Calculated properties

Calculations on the reaction Hf(MeCp)2Me2 → Hf(MeCp)Me2* + MeCp* (Hf(MeCp)2Me2 = dimethylbis(methylcyclopentadienyl)hafnium) at a full inhibitor layer of aniline (bound by aniline → C6H6N* + ½ H2; 1.9 per nm²) on bare (0001) face of ruthenium (surface cell area 1.57 nm²) with rev-vdW-DF2//r²SCAN+rVV10 (remark: not checked against measurements; other bonds change too) yield a final-state energy with products adsorbed, relative to reactants at infinite separation of 0.14 eV. With rev-vdW-DF2//r²SCAN+rVV10, we obtain for the reaction TiBr4 → TiBr3* + Br* at a full inhibitor layer of butanethiol (bound by BuSH → C4H9S* + ½ H2; 6.1 per nm²) on bare (111) face of copper (surface cell area 1.48 nm²) (remark: not checked against measurements; a product has no bond to the surface, and might desorb; includes a rearrangement of the surface; the inhibitors move aside, over an unknown barrier) a final-state energy with products adsorbed, relative to reactants at infinite separation of -0.46 eV. Calculations on the reaction TiBr4 → TiBr3* + Br* at a full inhibitor layer of butanethiol (bound by BuSH → C4H9S* + ½ H2; 5.6 per nm²), less one molecule per cell, on bare TiN(100) (1.78 nm² cell, gas at 10 Pa) with transition-state theory on optB88-vdW//r²SCAN+rVV10 (remark: not checked against measurements; an unconfirmed saddle; the inhibitors move aside, over an unknown barrier; the reference layer relaxed to a lower form; with estimated vibrations) yield an Arrhenius Ea of the reaction from the adsorbed state at 400 °C of 1.18 eV, a lg(k/s⁻¹) for the reaction starting from the adsorbed state, 400 °C of 3.2 and a log10 of the site-normalized forward reaction rate in s⁻¹ at 400 °C, treating the reaction as irreversible of -6.0. Calculations on the reaction [C4H9S]* + MoCl5 → Cl* + [C4H9S]MoCl4 at a full inhibitor layer of butanethiol (bound by BuSH → C4H9S* + ½ H2; 6.1 per nm²), less one molecule per cell, on bare (110) face of tungsten (surface cell area 1.48 nm²) with r²SCAN+rVV10 (remark: not checked against measurements; from a constrained structure, not a true saddle; the reference layer relaxed to a lower form; the top may be a constrained point on the way into the layer) yield an apparent barrier (transition state vs. separated reactants) of -1.21 eV. Calculations on the reaction Hf(NMe2)4 → Hf(NMe2)3* + NMe2* (Hf(NMe2)4 = tetrakis(dimethylamido)hafnium) at a full inhibitor layer of acetic acid (bound by AcOH → C2H3O2* + ½ H2; 7.2 per nm²) on bare (111) face of platinum (10 Pa gas pressure, 1.67 nm² cell) with transition-state theory on r²SCAN+rVV10 (remark: not checked against measurements; a surface atom is drawn up, over an unknown barrier; from a constrained structure, not a true saddle; the inhibitors move aside, over an unknown barrier; with estimated vibrations) yield a log₁₀ of the Arrhenius prefactor for the surface reaction starting from the adsorbed state, in s⁻¹, at 250 °C of 7.9 and a lg(k/s⁻¹) for the reaction starting from the adsorbed state, 250 °C of -17.5. Calculations on the reaction Ru(PhEt)(Et-chd) → Ru(PhEt)* + Et-chd (Ru(PhEt)(Et-chd) = (1-ethyl-1,4-cyclohexadiene)(ethylbenzene)ruthenium) on amorphous SiO2 slab terminated by 4.1 F per nm² (10 Pa gas pressure, 1.45 nm² cell) with transition-state theory on rev-vdW-DF2//r²SCAN+rVV10 (remark: this method missed its lab check on sticking probabilities; a higher saddle may lie on the way; a lower path may exist; a structure isn't fully relaxed; an unconfirmed saddle; an upper limit; crowded by its periodic images; one patch of a glass that a learned potential made; the slab has a lower form) yield an Arrhenius Ea of the reaction from the adsorbed state at 250 °C of 2.01 eV and a lg(k/s⁻¹) for the reaction starting from the adsorbed state, 250 °C of -5.5. Calculations on H2O adsorbed on a full inhibitor layer of butyl(dimethylamino)dimethylsilane (bound by SiMe2(nBu)(NMe2) + H* → SiC6H15* + C2H7N; 2.5 per nm²) on OH-terminated amorphous HfO2 (6.7 OH nm⁻²) (10 Pa gas pressure, 1.19 nm² cell) with transition-state theory on HSE06-D3(BJ)//r²SCAN+rVV10 (remark: r2SCAN+rVV10 missed its lab check on layers' densities and losses; one patch of a glass that a learned potential made) yield a log10 θeq of the intact molecule at 250 °C, neglecting reactions of -4.2. With r²SCAN+rVV10, we obtain for the reaction Ru(EtCp)2 → C14H17Ru* + H* (by C-H scission; Ru(EtCp)2 = bis(ethylcyclopentadienyl)ruthenium) at a full inhibitor layer of (dimethylamino)trimethylsilane (bound by SiMe3(NMe2) → SiC4H12N* + CH3*; 1.1 per nm²) on bare WC(0001), ending in W (0.88 nm² cell) (remark: not checked against measurements; an unconfirmed saddle) an apparent barrier (transition state vs. separated reactants) of -0.13 eV and a transition-state destabilization by the inhibitor (positive if raised), inhibited minus uninhibited surface at their respective best sites of 2.53 eV. Calculations on the reaction Ru(tmm)(CO)3 → Ru(tmm)(CO)2* + CO* (Ru(tmm)(CO)3 = tricarbonyl(trimethylenemethane)ruthenium) at a full inhibitor layer of bis(dimethylamino)dimethylsilane (bound by SiMe2(NMe2)2 → SiC6H17N2* + ½ H2; 2.0 per nm²) on bare (110) face of molybdenum (10 Pa gas pressure, 1.54 nm² cell) with transition-state theory on rev-vdW-DF2//r²SCAN+rVV10 (remark: not checked against measurements; from a constrained structure, not a true saddle; the inhibitors move aside, over an unknown barrier; the rate leaves out the wait in a deeper state, so may be far too fast; the top may be a constrained point on the way into the layer; with estimated vibrations) yield a lg(k/s⁻¹) for the reaction starting from the adsorbed state, 250 °C of 10.1. Calculations on the reaction Cl* + Si3H8 → SiH3* + SiH2(SiH3)Cl on Si(100)-(2×1):Cl with one Cl per dimer atom (surface cell area 1.18 nm²) with optB88-vdW//r²SCAN+rVV10 (remark: not checked against measurements; other bonds change too) yield a final-state energy with products adsorbed, relative to reactants at infinite separation of -0.67 eV, a ΔE, separated reactants → separated products of -0.25 eV and a product desorption energy of 0.42 eV. With r²SCAN+rVV10, we obtain for the reaction MoO2Cl2 → MoO2Cl* + Cl* at a full inhibitor layer of aniline (bound by aniline + OH* → C6H6N* + H2O; 4.9 per nm²) on hydroxylated wurtzite ZnO(0001), with 5.6 bridging OH per nm² (1.44 nm² cell) (remark: not checked against measurements; a surface atom is drawn up, over an unknown barrier; the polar slab has an unscreened field) a final-state energy with products adsorbed, relative to reactants at infinite separation of 0.33 eV. Calculations on MoCl5 adsorbed on a full inhibitor layer of trimethoxy(phenyl)silane (bound by SiPh(OMe)3 + H* → SiC8H11O2* + CH4O; 1.8 per nm²), less one molecule per cell, on OH-terminated amorphous Al2O3 (7.2 OH nm⁻²) (10 Pa gas pressure, 1.11 nm² cell) with transition-state theory on r²SCAN+rVV10 (remark: not checked against measurements; one patch of a glass that a learned potential made; the slab has a lower form; with estimated vibrations) yield a log10 θeq of the intact molecule at 400 °C, neglecting reactions of -1.7. Calculations on the reaction Zr(NMe2)4 → Zr(NMe2)3* + NMe2* (Zr(NMe2)4 = tetrakis(dimethylamido)zirconium) at a full inhibitor layer of butanethiol (bound by BuSH + OH* → C4H9S* + H2O; 3.0 per nm²), less one molecule per cell, on hydroxylated (-111) surface of monoclinic ZrO2, with 4.5 bridging OH groups per nm² (10 Pa gas pressure, 1.33 nm² cell) with transition-state theory on rev-vdW-DF2//r²SCAN+rVV10 (remark: not checked against measurements; a lower path may exist; from a constrained structure, not a true saddle; the rate leaves out the wait in a deeper state, so may be far too fast; the top may be a constrained point on the way into the layer; the top of the way in, as none of the reaction's own was located; with estimated vibrations) yield a lg(k/s⁻¹) for the reaction starting from the adsorbed state, 250 °C of 7.2. Calculations on the reaction O-H* + HfCl4 → O-HfCl3* + HCl at a full inhibitor layer of butanethiol (bound by BuSH + OH* → C4H9S* + H2O; 5.8 per nm²) on hexagonal La2O3(0001) surface with a hydroxyl density of 10.0 OH/nm² (10 Pa gas pressure, 1.20 nm² cell) with transition-state theory on ωB97M-V//r²SCAN+rVV10 (remark: not checked against measurements; a higher saddle may lie on the way; from a constrained structure, not a true saddle; other bonds change too; the slab has a lower form; the surface has many forms, and lower ones may exist; with estimated vibrations) yield a log10(net TOF / s⁻¹) at 150 °C, without competing reactions of -18.9, a log10(net TOF / s⁻¹) at 250 °C, without competing reactions of -15.4 and a log10(net TOF / s⁻¹) at 350 °C, without competing reactions of -13.0. Calculations on the reaction MoH(C5H5)2* + H2 → MoH2(C5H5)* + CpH on amorphous TiO2 with 4.1 OH per nm² after the reaction O-H* + MoCp2H2 → O-MoH(C5H5)2* + H2 (surface cell area 1.46 nm²) with optB88-vdW//r²SCAN+rVV10 (remark: not checked against measurements; one patch of a glass that a learned potential made; the reference surface relaxed to a lower form; the surface rearranged as it relaxed) yield a final-state energy with products adsorbed, relative to reactants at infinite separation of 0.27 eV, a ΔE, separated reactants → separated products of 1.15 eV and a product desorption energy of 0.88 eV. Calculations on the reaction C2H5O* + H2O → EtOH + OH* at a full inhibitor layer of ethanol (bound by EtOH → C2H5O* + H*; 5.1 per nm²) on clean (001) surface of C54-TiSi2 (surface cell area 1.57 nm²) with optB88-vdW//r²SCAN+rVV10 (remark: r2SCAN+rVV10 missed its lab check on layers' densities and losses; a barrierless path may exist; the reference surface relaxed to a lower form; the saddle may be that of another motion; the slab has a lower form; the surface rearranged as it relaxed) yield a reaction barrier from the adsorbed state of 0.19 eV and an apparent barrier (transition state vs. separated reactants) of -0.25 eV.